According to DFT (r2SCAN), Sn2ZnBeAs4 [I-4, No. 82] has a bulk modulus of 65 GPa. At the G0W0 from r2SCAN level, Al2KO2N [Amm2, No. 38] shows a one-shot GW band gap of 6.30 eV.